Simulation summary

rev-vdW-DF2 predicts that chd adsorbed on Ir(111) precovered with 2.9 PF3 per nm² (1.03 nm² cell, chd: 1,3-cyclohexadiene) has a shortest bond from adsorbate C to surface Ir of 2.15 Å and a longest C-C bond length within the adsorbate of 1.53 Å.